(100)-oriented Nb2TiVO8 surface [Imm2, orthorhombic], 10.0 Å thin film by r²SCAN (remark: doubtful: a label or description may not fit the structure that was computed) → conduction band minimum below the vacuum level 4.74 eV
NbMn4In [F-43m], neutral In-on-Nb antisite, 24-atom cell by GGA-PBEsol → average DOS within approximately ±0.4 eV of the Fermi level 1.207 states/eV per atom, spin polarization P close to the Fermi level 32.44 %, net magnetic moment of the simulation cell (spin only) 13.22 μB, largest local spin magnetic moment μ_spin 0.905 μB